thermal ALD of CoSi2 on Si-terminated CoSi2(111) from Co(iPr-amd)2, then SiCl4, then H2, doses: 10 Pa for 2 s then 100 Pa for 10 s then 100 Pa for 10 s, with 5 s purges, iPr-amd: N,N'-diisopropylacetamidinate by a mean-field microkinetic model on r2SCAN+rVV10//rev-vdW-DF2 (worse than guessing on published processes) (remark: this model missed its lab check; growth from the precursor alone may be false; the precursor already loosens a ligand as it lands; the model has no sink for the precursor's carbon, so any that stays limits growth; the precursor may be bound too weakly, as this method favours another spin; saturation is unsure, as dense layers rebuild the surface; self-limited growth, off the film's composition) → net areal density of Co atoms added per cycle at 400 °C 1.9 atoms/nm², net areal density of Si atoms added per cycle at 400 °C 0.039 atoms/nm²
thermal atomic layer deposition of CoSi from Co2(CO)8, followed by SiCl4 and then H2, on the mixed Co/Si-terminated CoSi(100) surface, doses: 10 Pa for 2 s then 100 Pa for 10 s then 100 Pa for 10 s, with 5 s purges by a mean-field microkinetic model on RPBE//rev-vdW-DF2 (worse than guessing on published processes) (remark: this model missed its lab check; growth from the precursor alone may be false; the model has no sink for the precursor's carbon, so any that stays limits growth; unlimited, CVD-like growth from an endless supply of gas, off the film's composition, with solid SiO2 favoured) → net areal density of Co atoms added per cycle at 100 °C 42 atoms/nm², net areal density of Si atoms added per cycle at 100 °C 0.00 atoms/nm²